{"compound": "Cr3Si-type GeV3", "method": "PBEsol, Reuss's bound at 300 K", "Reuss bulk modulus at 300 K by PBEsol [GPa]": 194.8, "experimental value": "bulk modulus 176.7 GPa (A15, 4 K, adiabatic)"}